bond scission of adsorbed CH3CH2O that gives CH3CHO* and H* on ruthenium (0001)
functional: rev-vdW-DF2
C-H distance in the transition state (breaking bond): 1.56 Å
magnitude of the transition state's imaginary frequency (rigid slab): 796 cm-1
net Bader charge on the adsorbate in the transition state: -0.49 e
zero-point correction to the forward barrier: -0.18 eV

step in which adsorbed CHCHCHCHCHO and adsorbed O react to give adsorbed CHCHCHCHCO and adsorbed OH on Rh(111)
functional: rev-vdW-DF2
remark: a lower path, on which other bonds change too, may exist
C-H distance in the transition state (breaking bond): 1.52 Å
H-O distance in the transition state (forming bond): 1.21 Å
magnitude of the transition state's imaginary frequency (rigid slab): 1623 cm-1
net Bader charge on the adsorbate in the transition state: -1.21 e
zero-point correction to the forward barrier: -0.21 eV

bond scission of adsorbed CHC(O)O that gives CC(O)O* and H* on molybdenum (321)
functional: rev-vdW-DF2
C-H distance in the transition state (breaking bond): 1.69 Å
magnitude of the transition state's imaginary frequency (rigid slab): 886 cm-1
net Bader charge on the adsorbate in the transition state: -1.87 e
zero-point correction to the forward barrier: -0.12 eV